compound; system; method; remark; result
H atom loss on electron ionization of gaseous GeH(CF3) leaving a rearranged Ge(CF3)⁺ cation and 2 free electrons; -; CCSD(T)//ωB97X-D3(BJ); not checked against measurements; thermochemical threshold energy at 0 K 10.23 eV
the gas-phase abstraction MoCl5 + H → MoCl4 + HCl; -; transition-state theory with Eckart tunneling on CCSD(T)//ωB97X-D3(BJ); "not checked against measurements; its basis overbinds saddles with such heavy atoms, so the barrier is probably too low"; "log10 of the rate constant in cm³ molecule⁻¹ s⁻¹ (100 °C, high-pressure limit) -11.0; log10 of the rate constant in cm³ molecule⁻¹ s⁻¹ (200 °C, high-pressure limit) -10.9; log10 of the rate constant in cm³ molecule⁻¹ s⁻¹ (300 °C, high-pressure limit) -10.7; log10 of the rate constant in cm³ molecule⁻¹ s⁻¹ (400 °C, high-pressure limit) -10.6"
clean (111) surface of rhodium; "surface Rh atom (bonded to 9 Rh, and to N of the adsorbate; 0.1 Å above the adsorbate-free surface's top heavy atom) beside reacted SiH(NMe2)3 (split into C6H18N3Si (on Rh) and H (on Rh)), 1.01 nm⁻² coverage"; PBEsol ΔSCF on r²SCAN+rVV10 geometries; "its lab check passed, but had no case like this; other products may be lower"; "core-level Rh 3d5/2 binding energy (from the Fermi level, calibrated to one measured line) 307.13 eV; core-level Rh 3d5/2 binding-energy shift (relative to the substrate's own line) -0.08 eV"
nitrogen substituting for oxygen in amorphous indium gallium zinc oxide (In:Ga:Zn = 1:4:1); -; DD-PBE0; "a learned potential made the glass; not checked against measurements, and a related check on crystals missed"; "standard deviation over sites of the transition level (+1/-1) 0.27 eV; standard deviation over sites of the transition level above valence band (+1/-1) 0.19 eV"
α-quartz silicon(IV) oxide; oxygen-site carbon, spin-polarized, total moment 1 μB at charge state +1 and 2 μB at charge state 0, not the lowest-energy structure but a metastable one at charge state 0; HISS; "one charge is never the lowest (negative U); such values missed their lab check"; relaxation energy (charge +1, from the geometry of charge 0) 2.60 eV
bixbyite diindium trioxide; indium-site rhodium, In site with S6 symmetry, neutral charge state, defect concentration 1 × 10²⁰ cm⁻³; PBEsol (partly with r²SCAN force constants) + T-matrix and Boltzmann transport; the same calculation in r2SCAN missed its lab check; "mean phonon-defect scattering rate from the mass change alone (0.5 THz) 0.00018 ns⁻¹; mean phonon-defect scattering rate from the mass change alone (1 THz) 0.0030 ns⁻¹; mean phonon-defect scattering rate from the mass change alone (1.5 THz) 0.017 ns⁻¹; mean phonon-defect scattering rate from the mass change alone (2 THz) 0.066 ns⁻¹; mean phonon-defect scattering rate from the mass change alone (3 THz) 1.2 ns⁻¹; mean phonon-defect scattering rate from the mass change alone (4 THz) 1.2 ns⁻¹"
3C-SiC (space group F-43m) doped with 1.5×10²¹ cm⁻³ Sb occupying 3.12% of the Si sites; periodic dopants in charge state q = 0, undoped lattice parameters from r2SCAN, w/o SOC; HSE06 on r²SCAN geometries; this method missed its lab check; computed change in the band gap on doping (between the host-like band edges) -0.060 eV
dipolar dissociation (DD) channel e⁻ + SiH(OH)2 → [OH]⁻ + [SiH(OH)]⁺ + e⁻ (gas phase); -; ωB97M-V//ωB97X-D3(BJ); not checked against measurements; thermochemical threshold energy at 0 K 10.80 eV